Computed values

natrite (disodium carbonate), +3% uniaxial deformation along [001], cell otherwise fixed | mBJ | average electron effective mass 3.55 mₑ
MgCdPb2O4 [I4mm], +0.8% biaxial strain in the (001) plane | r2SCAN+rVV10 | average electron effective mass 0.38 mₑ
Pb7S4Se3 [R-3m, #166], +1.5% [0001] uniaxial strain | GGA-PBE | average electron effective mass 0.15 mₑ
Sc3AlO6 [R-3, #148], fixed AlIn3O6 cell | LAK | average electron effective mass 2.73 mₑ